Crystal & Method & Remark & Lowest hopping diffusion barrier [eV] \\
\hline
Cr adatom on single-layer 1T-PtSe$_{2}$ & DFT-PBEsol & the same calculation in r2SCAN+rVV10 missed its lab check on barriers; a closer site of lower spin may have been missed & 0.331 \\